Q: What does PBEsol give for LaYSe<sub>4</sub> (space group C2/m)?
A: The average bond length from La to its 8 closest atoms is 3.161 angstrom and the average bond length from Y to its 8 closest atoms is 3.094 angstrom.

Task: estimate the r2SCAN result for La3YPd4O10 (space group Pm).
Answer: average bond length from La to its 8 closest atoms 2.546 angstrom and average bond length from Y to its 8 closest atoms 2.463 angstrom